First-principles data

Calculations on Pt1 Sr2 (#189) with r2SCAN yield an imaginary dielectric function ε2 (interband only) at 3 eV of 6.7 and an imaginary dielectric function ε2 (interband only) at 5 eV of 5.1.

Calculations on Cu1 F12 Rb2 Zn3 (#11) with r2SCAN yield a μ_Cu of 1.15 Bohr magnetons.

With r2SCAN+rVV10, we obtain for Bi2 Pt1 Y6 (#189) a total spin moment M_spin with spin–orbit coupling (SOC) of 4.45 μB per formula unit.

With r2SCAN, we obtain for Au3 Hf1 Sc2 (#65) an imaginary dielectric function ε2 (interband only) at 3 eV of 6.8 and an imaginary dielectric function ε2 (interband only) at 5 eV of 7.2.